Simulation summary

crystal	system	functional	result
intermediate in the aqueous cleavage of the Si-C bond of Si(CH3)3-CH3 (a cluster model of a low-k organosilicate) by acid hydrolysis with H3O⁺	3 further explicit waters, etchant at 1 mol/L, dissociative path; at this point: with the bond broken and nothing in its place	ωB97M-V/SMD//B3LYP-D4	Wiberg bond order (WBO) of the silicon–carbon bond to the leaving group 0.15; partial charge on the central Si from IAO population analysis 1.57 e; q_IAO(leaving C) -0.64 e
second transition state in the aqueous cleavage of the Si-C bond of SiF3-CH3 (a cluster model of a low-k organosilicate) by HF with H3O⁺	3 further explicit waters, etchant at 1 mol/L, its parts already together, associative path; at this point: Si-O forms, Si-C breaks and H transfer	ωB97M-V/SMD//B3LYP-D4	Wiberg bond order (WBO) of the silicon–carbon bond to the leaving group 0.46; partial charge on the central Si from IAO population analysis 2.04 e; q_IAO(leaving C) -0.87 e
second transition state in the aqueous cleavage of the Si-C bond of Si(OH)3-CH2Cl (a cluster model of a low-k film, as made or after a plasma) by HF2⁻	3 further explicit waters, etchant at 1 mol/L, associative path; at this point: Si-C breaks and 3 H transfers	ωB97M-V/SMD//B3LYP-D4	Wiberg bond order (WBO) of the silicon–carbon bond to the leaving group 0.16; partial charge on the central Si from IAO population analysis 1.94 e; q_IAO(leaving C) -0.78 e
first intermediate in the aqueous cleavage of the Si-C bond of SiF3-CH3 (a cluster model of a low-k organosilicate) by water (helped by ethylenediamine)	3 further explicit waters, etchant at 1 mol/L, associative path; at this point: adduct	ωB97M-V/SMD//B3LYP-D4	Wiberg bond order (WBO) of the silicon–carbon bond to the leaving group 0.77; partial charge on the central Si from IAO population analysis 1.90 e; q_IAO(leaving C) -0.94 e; Wiberg bond order (WBO) of the new silicon–oxygen bond 0.70
first transition state in the aqueous cleavage of the Si-C bond of Si(OH)3-CH2OH (a cluster model of a low-k film, as made or after a plasma) by water	3 further explicit waters, in pure water, associative path; at this point: Si-O forms and 2 H transfers	ωB97M-V/SMD//B3LYP-D4	Wiberg bond order (WBO) of the silicon–carbon bond to the leaving group 0.71; partial charge on the central Si from IAO population analysis 1.76 e; q_IAO(leaving C) -0.48 e; Wiberg bond order of the Si–O bond being formed 0.50
intermediate in the aqueous cleavage of the Si-C bond of SiF3-CH3 (a cluster model of a low-k organosilicate) by F⁻	no further explicit waters, etchant at 1 mol/L, associative path; at this point: adduct	ωB97M-V/SMD//B3LYP-D4	Wiberg bond order (WBO) of the silicon–carbon bond to the leaving group 0.77; partial charge on the central Si from IAO population analysis 1.96 e; q_IAO(leaving C) -0.95 e
intermediate in the aqueous cleavage of the Si-C bond of SiF3-CH2SiH3 (a cluster model of SiC or SiCO) by OH⁻	3 further explicit waters, etchant at 1 mol/L, associative path; at this point: adduct	ωB97M-V/SMD//B3LYP-D4	Wiberg bond order (WBO) of the silicon–carbon bond to the leaving group 0.74; partial charge on the central Si from IAO population analysis 1.91 e; q_IAO(leaving C) -1.13 e; Wiberg bond order (WBO) of the new silicon–oxygen bond 0.68
transition state in the aqueous cleavage of the Si-C bond of SiF3-CH3 (a cluster model of a low-k organosilicate) by acid hydrolysis with H3O⁺	no further explicit waters, etchant at 1 mol/L, direct path with no adduct; at this point: Si-O forms, Si-C breaks and H transfer	ωB97M-V/SMD//B3LYP-D4	Wiberg bond order (WBO) of the silicon–carbon bond to the leaving group 0.49; partial charge on the central Si from IAO population analysis 2.11 e; q_IAO(leaving C) -0.93 e; Wiberg bond order of the Si–O bond being formed 0.21
first intermediate in the aqueous cleavage of the Si-C bond of SiF3-CH3 (a cluster model of a low-k organosilicate) by water	4 further explicit waters, in pure water, associative path; at this point: adduct	ωB97M-V/SMD//B3LYP-D4	Wiberg bond order (WBO) of the silicon–carbon bond to the leaving group 0.80; partial charge on the central Si from IAO population analysis 1.93 e; q_IAO(leaving C) -0.94 e; Wiberg bond order (WBO) of the new silicon–oxygen bond 0.41
Si(OH)3-CH(SiH3)2(aq)	before any attack on the bond shown by the dash	ωB97M-V/SMD//B3LYP-D4	Wiberg bond order (WBO) of the silicon–carbon bond to the leaving group 0.76; partial charge on the central Si from IAO population analysis 1.85 e; q_IAO(leaving C) -1.31 e; highest occupied molecular orbital (HOMO) energy -10.795 eV; LUMO level (possibly a diffuse orbital) 0.720 eV
second transition state in the aqueous cleavage of the Si-C bond of Si(OH)F2-CH3 (a cluster model of a low-k organosilicate) by HF2⁻	3 further explicit waters, etchant at 1 mol/L, associative path; at this point: Si-F forms and H transfer	ωB97M-V/SMD//B3LYP-D4	Wiberg bond order (WBO) of the silicon–carbon bond to the leaving group 0.73; partial charge on the central Si from IAO population analysis 1.87 e; q_IAO(leaving C) -0.93 e; Wiberg bond order of the Si–F bond being formed 0.19
the second transition state in the aqueous cleavage of the Si-C bond of Si(OH)3-C≡CH (a cluster model of a low-k film, as made or after a plasma) by water	3 further explicit waters, in pure water, associative path; at this point: Si-C breaks and 2 H transfers	ωB97M-V/SMD//B3LYP-D4	Wiberg bond order (WBO) of the silicon–carbon bond to the leaving group 0.22; partial charge on the central Si from IAO population analysis 1.88 e; q_IAO(leaving C) -0.55 e
second transition state in the aqueous cleavage of the Si-C bond of Si(OSiH3)2(OH)-CH3 (a cluster model of a low-k organosilicate) by acid hydrolysis with H3O⁺	3 further explicit waters, etchant at 1 mol/L, dissociative path; at this point: Si-C forms and H transfer	ωB97M-V/SMD//B3LYP-D4	Wiberg bond order (WBO) of the silicon–carbon bond to the leaving group 0.12; partial charge on the central Si from IAO population analysis 1.98 e; q_IAO(leaving C) -0.65 e
the first transition state in the aqueous cleavage of the Si-C bond of Si(OH)3-C≡CH (a cluster model of a low-k film, as made or after a plasma) by acid hydrolysis with H3O⁺	3 further explicit waters, etchant at 1 mol/L, associative path; at this point: Si-O forms	ωB97M-V/SMD//B3LYP-D4	Wiberg bond order (WBO) of the silicon–carbon bond to the leaving group 0.74; partial charge on the central Si from IAO population analysis 1.82 e; q_IAO(leaving C) -0.49 e; Wiberg bond order of the Si–O bond being formed 0.21
first transition state in the aqueous cleavage of the Si-C bond of Si(OH)3-C(SiH3)3 (a cluster model of SiC or SiCO) by F⁻	3 further explicit waters, etchant at 1 mol/L, associative path; at this point: Si-F forms	ωB97M-V/SMD//B3LYP-D4	Wiberg bond order (WBO) of the silicon–carbon bond to the leaving group 0.67; partial charge on the central Si from IAO population analysis 1.79 e; q_IAO(leaving C) -1.44 e; Wiberg bond order of the Si–F bond being formed 0.25
the second transition state in the aqueous cleavage of the Si-C bond of Si(OH)F2-CH2SiH3 (a cluster model of SiC or SiCO) by water	3 further explicit waters, in pure water, associative path; at this point: Si-C breaks and 2 H transfers	ωB97M-V/SMD//B3LYP-D4	Wiberg bond order (WBO) of the silicon–carbon bond to the leaving group 0.46; partial charge on the central Si from IAO population analysis 1.90 e; q_IAO(leaving C) -1.08 e
the first transition state in the aqueous cleavage of the Si-C bond of SiF3-CH(SiH3)2 (a cluster model of SiC or SiCO) by F⁻	3 further explicit waters, etchant at 1 mol/L, associative path; at this point: Si-F forms and Si-O forms	ωB97M-V/SMD//B3LYP-D4	Wiberg bond order (WBO) of the silicon–carbon bond to the leaving group 0.74; partial charge on the central Si from IAO population analysis 1.93 e; q_IAO(leaving C) -1.31 e
the intermediate in the aqueous cleavage of the Si-C bond of Si(OH)3-CH2SiH3 (a cluster model of SiC or SiCO) by HF2⁻	3 further explicit waters, etchant at 1 mol/L, associative path; at this point: adduct	ωB97M-V/SMD//B3LYP-D4	Wiberg bond order (WBO) of the silicon–carbon bond to the leaving group 0.75; partial charge on the central Si from IAO population analysis 1.81 e; q_IAO(leaving C) -1.12 e; Wiberg bond order (WBO) of the new silicon–fluorine bond 0.43
the intermediate in the aqueous cleavage of the Si-C bond of SiF3-CH3 (a cluster model of a low-k organosilicate) by water	1 further explicit water, in pure water, associative path; at this point: adduct	ωB97M-V/SMD//B3LYP-D4	Wiberg bond order (WBO) of the silicon–carbon bond to the leaving group 0.78; partial charge on the central Si from IAO population analysis 1.89 e; q_IAO(leaving C) -0.93 e
second transition state in the aqueous cleavage of the Si-C bond of Si(CH2SiH3)F2-CH2SiH3 (a cluster model of SiC or SiCO) by acid hydrolysis with H3O⁺	3 further explicit waters, etchant at 1 mol/L, direct path with no adduct; at this point: Si-O forms, Si-C breaks and H transfer	ωB97M-V/SMD//B3LYP-D4	Wiberg bond order (WBO) of the silicon–carbon bond to the leaving group 0.57; partial charge on the central Si from IAO population analysis 1.92 e; q_IAO(leaving C) -1.04 e; Wiberg bond order of the Si–O bond being formed 0.04
the third intermediate in the aqueous cleavage of the Si-C bond of SiF3-CH3 (a cluster model of a low-k organosilicate) by acid hydrolysis with H3O⁺	3 further explicit waters, etchant at 1 mol/L, associative path; at this point: adduct	ωB97M-V/SMD//B3LYP-D4	Wiberg bond order (WBO) of the silicon–carbon bond to the leaving group 0.81; partial charge on the central Si from IAO population analysis 1.95 e; q_IAO(leaving C) -0.94 e; Wiberg bond order (WBO) of the new silicon–oxygen bond 0.33
first intermediate in the aqueous cleavage of the Si-C bond of Si(CH2SiH3)2(OH)-CH2SiH3 (a cluster model of SiC or SiCO) by HF	3 further explicit waters, etchant at 1 mol/L, dissociative path; at this point: with the bond whole	ωB97M-V/SMD//B3LYP-D4	Wiberg bond order (WBO) of the silicon–carbon bond to the leaving group 0.16; partial charge on the central Si from IAO population analysis 1.69 e; q_IAO(leaving C) -0.92 e
first transition state in the aqueous cleavage of the Si-C bond of Si(OH)2F-CH2SiH3 (a cluster model of SiC or SiCO) by acid hydrolysis with H3O⁺	3 further explicit waters, etchant at 1 mol/L, direct path with no adduct; at this point: H transfer	ωB97M-V/SMD//B3LYP-D4	Wiberg bond order (WBO) of the silicon–carbon bond to the leaving group 0.55; partial charge on the central Si from IAO population analysis 1.98 e; q_IAO(leaving C) -1.13 e
the first intermediate in the aqueous cleavage of the Si-C bond of Si(OSiH3)(OH)2-CH3 (a cluster model of a low-k organosilicate) by water	3 further explicit waters, in pure water, associative path; at this point: adduct	ωB97M-V/SMD//B3LYP-D4	Wiberg bond order (WBO) of the silicon–carbon bond to the leaving group 0.77; partial charge on the central Si from IAO population analysis 1.76 e; q_IAO(leaving C) -0.91 e